{"formula": "CaGa2Al2", "sg": "P4/nmm", "case": "(100) surface, 6.4 Å film", "xc": "r2SCAN", "mean nearest-neighbour distance [Å]": 2.705, "geometric slab thickness excluding atomic radii [Å]": 4.752, "minimum atomic pair distance r_min [Å]": 2.556}
{"formula": "NbPtSi (010)", "sg": "Pnma", "case": "3.8 Å thin film", "xc": "r2SCAN", "mean nearest-neighbour distance [Å]": 2.434, "geometric slab thickness excluding atomic radii [Å]": 2.373, "minimum atomic pair distance r_min [Å]": 2.410}
{"formula": "LaVNiP2 (100)", "sg": "I-4m2", "case": "5.7 Å thin film", "xc": "r2SCAN", "mean nearest-neighbour distance [Å]": 2.414, "geometric slab thickness excluding atomic radii [Å]": 3.847, "minimum atomic pair distance r_min [Å]": 2.204}
{"formula": "NbCo", "sg": "P63/mmc", "case": "(10-10) surface, 12.9 Å film", "xc": "PBEsol", "mean nearest-neighbour distance [Å]": 2.438, "geometric slab thickness excluding atomic radii [Å]": 11.44, "minimum atomic pair distance r_min [Å]": 2.162}
{"formula": "orthorhombic gersdorffite (nickel arsenic sulfide)", "case": "(100) slab, 11.2 Å thin film", "xc": "r2SCAN", "mean nearest-neighbour distance [Å]": 2.294, "geometric slab thickness excluding atomic radii [Å]": 9.905, "minimum atomic pair distance r_min [Å]": 2.273}
{"formula": "Pd4Cu3Ga2 (10-10)", "sg": "P-3m1", "case": "3.6 Å thin film", "xc": "r2SCAN", "mean nearest-neighbour distance [Å]": 2.436, "geometric slab thickness excluding atomic radii [Å]": 2.356, "minimum atomic pair distance r_min [Å]": 2.314}
{"formula": "MgGe2I6", "sg": "C2/m", "case": "free-standing 2D crystal, number of layers: 1", "xc": "r²SCAN+rVV10", "mean nearest-neighbour distance [Å]": 2.957, "out-of-plane distance between the outermost atoms [Å]": 3.534, "length of lattice vector a [Å]": 4.203, "lattice constant b [Å]": 21.89}
{"formula": "SmCoSb2 (100)", "sg": "P4/nmm", "case": "6.4 Å thin film", "xc": "PBEsol", "mean nearest-neighbour distance [Å]": 2.732, "geometric slab thickness excluding atomic radii [Å]": 4.576, "minimum atomic pair distance r_min [Å]": 2.431}
{"formula": "Sc2InN (10-10)", "sg": "P63/mmc", "case": "5.6 Å thin film", "xc": "r2SCAN", "mean nearest-neighbour distance [Å]": 2.384, "geometric slab thickness excluding atomic radii [Å]": 6.634, "minimum atomic pair distance r_min [Å]": 2.149}
{"formula": "MnSn (10-11)", "sg": "P6/mmm", "case": "4.2 Å thin film", "xc": "r2SCAN", "mean nearest-neighbour distance [Å]": 2.695, "geometric slab thickness excluding atomic radii [Å]": 3.123, "minimum atomic pair distance r_min [Å]": 2.666}
{"formula": "V3B3C (001)", "sg": "Cmcm", "case": "7.4 Å thin film", "xc": "r2SCAN", "mean nearest-neighbour distance [Å]": 1.896, "geometric slab thickness excluding atomic radii [Å]": 5.992, "minimum atomic pair distance r_min [Å]": 1.687}
{"formula": "lutetium scandate (LuScO3)", "sg": "Pnma", "case": "(100) slab, 5.6 Å thin film", "xc": "HSE06", "mean nearest-neighbour distance [Å]": 2.017, "geometric slab thickness excluding atomic radii [Å]": 4.506, "minimum atomic pair distance r_min [Å]": 1.967}
{"formula": "ordered Ge0.5Si0.5C (100)", "sg": "Ama2", "case": "13.2 Å thin film", "xc": "r2SCAN", "mean nearest-neighbour distance [Å]": 1.710, "geometric slab thickness excluding atomic radii [Å]": 13.09, "minimum atomic pair distance r_min [Å]": 1.272}
{"formula": "ordered Sr0.5Ca0.5Te2 (100)", "sg": "P4/nbm", "case": "10.3 Å thin film", "xc": "HSE06", "mean nearest-neighbour distance [Å]": 2.952, "geometric slab thickness excluding atomic radii [Å]": 9.116, "minimum atomic pair distance r_min [Å]": 2.757}
{"formula": "InRhO3 (100)", "sg": "Pnma", "case": "8.1 Å thin film", "xc": "HSE06", "mean nearest-neighbour distance [Å]": 2.004, "geometric slab thickness excluding atomic radii [Å]": 7.123, "minimum atomic pair distance r_min [Å]": 1.901}
{"formula": "FeCo2Pt (110)", "sg": "P4mm", "case": "3.7 Å thin film", "xc": "PBEsol", "mean nearest-neighbour distance [Å]": 2.364, "geometric slab thickness excluding atomic radii [Å]": 1.887, "minimum atomic pair distance r_min [Å]": 2.289}